Computed values

TiTaN$_{2}$ [I4$_{1}$/amd], O interstitial migration, via kick-out of N by O, along the slowest diffusion direction, in the (001) plane by RPBE + harmonic transition-state theory on rescaled r2SCAN geometries and vibrations (remark: not checked against measurements; the real crystal is probably full of vacancies, unlike this ideal one; one saddle of the network is mostly a move of host atoms, with an assumed prefactor; most of the impurity would be trapped at vacancies, so a measured diffusivity would be lower) → base-10 logarithm of the diffusivity D (m²/s) at 100 °C -23.0, base-10 logarithm of the diffusivity D (m²/s) at 400 °C -15.9, base-10 logarithm of the diffusivity D (m²/s) at 800 °C -12.6, Arrhenius activation energy E$_{a}$ of diffusion at 400 °C 1.18 eV, log10 D$_{0}$ (D$_{0}$ in m²/s, T = 400 °C) -7.1